Computed values

acid hydrolysis of the Si–O bond in the SiO2 cluster model Si(OH)2F-OSi(OH)3 by aqueous H3O⁺, cluster-continuum, 1 added explicit waters, etchant at 1 M, addition–elimination via an adduct by PBE0-D3(BJ)/SMD//B3LYP-D4 (remark: this method missed its lab check; no saddle was found, so a constrained structure stands in for it; in ωB97M-V/SMD it lies below a neighboring minimum, so is no barrier from that side; with so few waters the separated reactants lie too high, so the etchant seems too reactive) → Gibbs energy of the fourth transition state relative to the separated reactants (Si-O breaks, 25 °C) 89.9 kJ/mol
titanium mononitride (Fm-3m, No. 225), (100) cleavage through a layer of interstitial C, C at 2.79 atoms per nm² = 1 per 4 primitive cells of the plane, no net charge, fracture between atomic planes spaced 2.12 Å, Ti+N-terminated on both sides by DFT-r2SCAN → rigid separation energy (at a rigid opening of 2.2 Å) 2.614 J/m², rigid separation energy (rigidly separated, far apart) 2.813 J/m²
Si40O40N18C10H14 model of amorphous SiOCN with 11 at.% hydrogen, reaction Si-N + CH3OH → Si-OCH3 + H-N of one molecule with one Si-N bond, at one 1.78 Å bond picked as typical, with the attacked Si bonded to 1 O, 2 N and 1 C, and the leaving N to 3 Si at angles of 109° and 126° to the bond, before the molecule comes by r²SCAN+rVV10 (remark: the glass is a bond-switching model) → Bader charge of the attacked Si 3.05 e, Bader charge of the leaving N -2.29 e
the reaction IrF6* → IrF5* + F* on Ir(100) by harmonic transition-state theory on r²SCAN+rVV10//rev-vdW-DF2 (remark: the same calculation in rev-vdW-DF2 missed its lab check on barriers) → log10 of the forward rate constant in s⁻¹ (200 °C) 11.9, log10 of the forward rate constant in s⁻¹ (300 °C) 12.0, log10 of the forward rate constant in s⁻¹ (400 °C) 12.2, log10 of the backward rate constant in s⁻¹ (300 °C, per site at unit coverages) -2.5, log10 of the reaction probability per collision from the gas (300 °C) 0.0
reaction ZrCpCl3* + SiH3* → ZrCpCl2* + SiH3Cl* on Si-terminated ZrSi2(021) (axes c < a < b) by harmonic transition-state theory on r²SCAN+rVV10//rev-vdW-DF2 (remark: the same calculation in rev-vdW-DF2 missed its lab check on barriers) → log10 of the forward rate constant in s⁻¹ (200 °C, per site at unit coverages) 0.1, log10 of the forward rate constant in s⁻¹ (300 °C, per site at unit coverages) 2.2, log10 of the forward rate constant in s⁻¹ (400 °C, per site at unit coverages) 3.7, log10 of the backward rate constant in s⁻¹ (300 °C, per site at unit coverages) 7.1
bare β-Si3N4 (10-10) surface, C atom (in C2H3O2; bonded to 2 O and C) of reacted acetic acid (split into C2H3O2 (on Si) and H (on N)), coverage 0.76 × 10¹⁴ cm⁻² by r²SCAN ΔSCF on r²SCAN+rVV10 geometries (remark: its lab check passed, but had no case like this; other products may be lower; less sure, as electrons probably drifted into a level that the hole pulls down) → core-level C 1s binding energy (from the vacuum level of the adsorbate-free surface, calibrated to one measured line) 294.67 eV
bare GaN(10-10), band of the antisymmetric deformation of CH3 bonded to N (the higher in wavenumber of 2 such; 2 modes per cell) at the reacting site after the step SiMe3(NMe2) → SiMe3* + NMe2*, 1.0 nm² cell by DFT-PBEsol (remark: not checked against measurements; the product may have lower forms; rough, from few k-points) → infrared intensity (per cell, summed over both in-plane directions) 14 km/mol
H loss from adsorbed CH3CCH to give CH3CC* and H* on the Al/Ni termination of NiAl(110) after preadsorption of 5.3 Al(CH3)/nm², slab cell with a surface area of 0.94 nm² by rev-vdW-DF2 (remark: not checked against measurements) → reaction energy (each species adsorbed separately) 0.44 eV
α-Al2O3 (R-3c), P on Al's site, charge -4, C1 symmetry, atom: the defect's P, with 2 O and 2 Al as neighbours by PBEsol at r²SCAN's lattice → single-atom (Einstein) wavenumber (stiffest axis, with all other atoms held) 445 cm-1
Nb substituting for one Ru atom in the first layer of the Ru(10-11) surface by r²SCAN+rVV10 on rescaled rev-vdW-DF2 geometries (remark: the same calculation in rev-vdW-DF2 missed its lab check on pure metals) → substitution energy (Nb taken from solid Nb, Ru returned to solid Ru) -1.04 eV, segregation energy (from the like site 4.4 Å deep, negative if this site is favored) -0.40 eV
ZrSSe/SnSe2 heterobilayer, ZrSSe top layer (S-Zr-Se from below) offset by 7/12 of the cell's long diagonal from AbC CbA stacking, site labels read bottom to top with capitals for anions, layers strained to one common lattice, AbC AcB stacking at 1/3 by r²SCAN+rVV10 (remark: not checked against measurements) → energy relative to AbC AcB stacking -1.55 meV per unit cell, interlayer spacing between the facing atomic planes 3.148 Å, electrostatic potential step (vacuum above minus below) -122.4 mV
intermediate in the aqueous cleavage of the Si-O bond of Si(OH)3-OH by acid hydrolysis with H3O⁺, 1 further explicit water, etchant at 1 mol/L, associative path; at this point: adduct by B3LYP-D4/C-PCM → Si-O distance (bond to the leaving group) 1.812 Å
In2O3 (Ia-3) with Lu on 1.56% of the In sites (4.8×10²⁰ cm⁻³), periodic array of neutral dopants, site beside 6 O, at the undoped r2SCAN lattice, site symmetry 2, no spin-orbit coupling by LAK on r²SCAN geometries (remark: not checked against measurements; another form is close in energy, and other methods may prefer it) → number of free carriers per dopant in the host's bands 0.00
nucleophilic cleavage of the Si–Br bond in Si(SiH3)3–Br (a cluster model for Si following a halogen etch) by the F⁻ anion in aqueous media, 3 extra explicit H2O, [etchant] = 1 M, associative pathway by PBE0-D3(BJ)/SMD//B3LYP-D4 (remark: this method missed its lab check; no saddle was found, so a constrained structure stands in for it) → Gibbs energy of the second transition state relative to the separated reactants (Si-Br breaks, 25 °C) -22.9 kJ/mol
amorphous In-Ga-O with In:Ga = 2:1, O atom (bonded to 3 In and 1 Ga at 2.00 to 2.22 Å), defect-free quenched configuration #5 by LAK on r²SCAN geometries (remark: such values missed their lab check; a learned potential made the glass) → quadrupole coupling C_Q of ¹⁷O -1.94 MHz
the aqueous cleavage of the Si-Si bond of SiF3-SiH2CH3 (a cluster model of carbon-doped silicon) by F⁻, 3 further explicit waters, etchant at 1 mol/L, associative path by LC-ωPBE-D3(BJ)/SMD//B3LYP-D4 (remark: this method missed its lab check) → Gibbs energy barrier at 25 °C (largest rise from the reactants or any minimum reached first) 109.9 kJ/mol, log10 of the Eyring rate per bond in s⁻¹ (25 °C, 1 mol/L of etchant) -6.5
additional Br atom in a-Ti42Si8N50, in one cell, at the highest saddle of the easiest endless path, with nearby atoms Ti 2.33, Si 2.39, Ti 2.49, Ti 2.55, N 2.60, N 2.65, N 2.66 Å away, without zero-point energy by PBEsol on rescaled r²SCAN geometries (remark: not checked against measurements; the glass itself settled at a site, which makes this unsure; a most stable site has a host atom moved to another place, and a lower one may have been missed; an unconverged hop may be higher; for H in metallic glasses such barriers are mostly above the measured ones; a learned potential made the glass) → activation energy of diffusion 4.47 eV
titanium disilicide (Cmcm, No. 63), interstitial Au atom by optB86b-vdW on r²SCAN geometries (remark: not checked against measurements) → solution energy (against bulk Au) 3.90 eV
monoclinic hafnia (P21/c, No. 14), In incorporated on the Hf sublattice adjacent to Lu incorporated on the Hf sublattice, spin state with total moment 1 μB for defect charge -1 and 0 μB for defect charge -2, metastable form of the defect at charge -1 by HISS + one-dimensional multiphonon theory with HSE06 coupling (remark: one charge is never the lowest (negative U); the pair isn't bound at some charges; the host also self-traps holes; from an extrapolated curve; near or past the s-wave limit, so it only shows fast capture; such values missed their lab check badly, and real capture can be far faster) → direct multiphonon capture cross-section at 300 K (hole capture at charge -2) 6.4e-12 cm²
polar orthorhombic (Pca21) Hf0.5Zr0.5O2 with Gd on 12.5% of the cation sites and F on 6.25% of the anion sites, fully relaxed Hf14Zr14Gd4O60F4 supercell, one special quasi-random structure by HSE06 on r²SCAN+rVV10 geometries (remark: not checked against measurements; 4f levels left out) → calculated band gap (counting any defect levels) 5.69 eV
zinc-blende GaAs (F-43m), interstitial Ru, net spin 0 μB at charge +2 and 1 μB at charge +1 by HISS (remark: such barriers missed their lab check, and real ones can be far lower) → Marcus capture barrier (electron capture at charge +2) 1.92 eV, classical capture barrier from the configuration-coordinate curves (hole capture at charge +1) 0.00 eV, Marcus capture barrier (hole capture at charge +1) 0.00 eV
YCoSi2 (Cmcm), (011) top surface, current in that plane and perpendicular to [100], single crystal with fully diffuse surfaces by r²SCAN + a Boltzmann size-effect model (remark: not checked against measurements; its bulk resistivity comes from a calculation that missed its lab check) → square-wire resistivity at 295 K (5 nm wide) 153 μΩ cm, square-wire resistivity at 295 K (10 nm wide) 110 μΩ cm, square-wire resistivity at 295 K (20 nm wide) 89.1 μΩ cm
Pt(CO) adsorbed on Si-terminated PtSi(011) (b < a < c) precovered with 12.7 Pt nm⁻², slab cell with a surface area of 1.58 nm² by rev-vdW-DF2 (remark: the surface itself rearranges; the layer rearranges into a lower form than its reference; the layer is metastable) → shortest bond from adsorbate Pt to surface Si 2.48 Å, shortest bond from adsorbate Pt to surface Pt 2.64 Å, Pt-C bond length within the adsorbate 1.86 Å, C-O bond length within the adsorbate 1.15 Å
hydrogen interstitial (H_i) in amorphous Sn-Zn oxide with Sn:Zn = 1:2, 154-atom model no. 2 by DFT-HSE06 (remark: a learned potential made the glass; the activation energy is too high, to judge by measurements on In-Ga-Zn oxides) → long-range migration barrier from the deepest site (charge +1) 1.34 eV